Calculated properties

At the HSE06 on r2SCAN geometries level, a Ga atom (bonded to 5 O; 3.29 Å from the defect) at interstitial H (charge +1; as a hydroxyl; nearest metals Zn at 2.2 Å, Zn at 2.4 Å, Zn at 2.7 Å, In at 2.7 Å and In at 2.9 Å) in amorphous InGaZnO₄ (a-InGaZnO₄) (remark: such values missed their lab check; a learned potential made the glass) shows a ⁷¹Ga QCC (C_Q) of 14.2 MHz.